First-principles data

compound & system & method & remark & result \\
\hline
CH$_{3}$C(O)CHCCH$_{2}$* → CH$_{3}$CCHCCH$_{2}$* + O* step on the (001) face of Al/Cu-terminated η2-CuAl, indexed with b < c < a & - & harmonic transition-state theory on RPBE//rev-vdW-DF2 & the surface itself rearranges & log10 of the forward rate constant in s⁻¹ (200 °C) 1.1; log10 of the forward rate constant in s⁻¹ (300 °C) 3.1; log10 of the forward rate constant in s⁻¹ (400 °C) 4.4; log10 of the backward rate constant in s⁻¹ (300 °C, per site at unit coverages) -0.1; log10 of the reaction probability per collision from the gas (300 °C) 0.0 \\
surface step CH$_{3}$OH* → CH$_{3}$* + OH* on Ir (111) precovered by 1.9 (Cp) per nm² & slab area 1.61 × 10⁻¹⁴ cm² per cell & harmonic transition-state theory on r²SCAN+rVV10//rev-vdW-DF2 & the same calculation in rev-vdW-DF2 missed its lab check on clean surfaces' barriers; the layer has a lower arrangement that the search missed & log10 of the forward rate constant in s⁻¹ (200 °C) -7.6; log10 of the forward rate constant in s⁻¹ (300 °C) -4.2; log10 of the forward rate constant in s⁻¹ (400 °C) -1.8; log10 of the backward rate constant in s⁻¹ (300 °C, per site at unit coverages) -6.7; log10 of the reaction probability per collision from the gas (300 °C, if the layer doesn't block it) -14.3 \\
reaction RhCp(CO)2* → Rh(CO)2* + (Cp)* on Rh(211) precovered with 1.7 (Cp) per nm² & slab area 1.78 × 10⁻¹⁴ cm² per cell & harmonic transition-state theory on optB88-vdW//rev-vdW-DF2 & the same calculation in rev-vdW-DF2 missed its lab check on clean surfaces' barriers; the layer rearranges into a higher form than its reference, and a lower one may exist; an adsorbate's ring lies on the surface, and has nearly left its metal; the search may have missed a lower arrangement of the layer; may be too fast, as any rise to the separated fragments isn't counted & log10 of the forward rate constant in s⁻¹ (200 °C) 8.9; log10 of the forward rate constant in s⁻¹ (300 °C) 9.8; log10 of the forward rate constant in s⁻¹ (400 °C) 10.4 \\
CH$_{3}$CH$_{2}$I(ads) → C$_{2}$H$_{5}$(ads) + I(ads) on Ru(0001) at a F precoverage of 11.8 nm⁻² & slab area 1.02 × 10⁻¹⁴ cm² per cell & harmonic transition-state theory on rev-vdW-DF2 & this method missed its lab check on clean surfaces' barriers; the barrier may be far too high, as the path may not begin at the reactant's lowest pose; only an estimate, as no saddle converged & log10 of the forward rate constant in s⁻¹ (200 °C) -7.7; log10 of the forward rate constant in s⁻¹ (300 °C) -4.1; log10 of the forward rate constant in s⁻¹ (400 °C) -1.6; log10 of the reaction probability per collision from the gas (300 °C, if the layer doesn't block it) -9.4 \\